With DFT-r2SCAN, we obtain for the ScCu₂Ga/InAlAs₂ (001) metal-semiconductor junction an interfacial energy γ of -0.04 J m-2.